| Compound | Functional | Remark | Defect segregation energy, E_seg, from the NiAl bulk to the boundary (negative for attraction) [eV] |
|---|---|---|---|
| V_Ni migration along the CsCl-type NiAl Σ3(112)[1-10] STGB | RPBE | not checked against measurements; may depend on the cell's width | -0.01 |